Computed values

According to r²SCAN, a neutral F_i center in rutile tin(IV) oxide (supercell size: 24 atoms, chemical potential limit: Sn-rich) has a defect formation enthalpy ΔHf of 1.3 eV. According to MACE-MPA-0 (machine-learned potential), a neutral O interstitial in BaSrTi2O6 (Pm) (30-atom cell, from the pure elements) has a defect formation enthalpy ΔHf of 1.5 eV.